DFT results

- tetragonal ThRu2SiP(001) slab (space group P4/mmm): BEEF-vdW, on RPBE's structures N adsorption energy (BEEF-vdW) -1.06 eV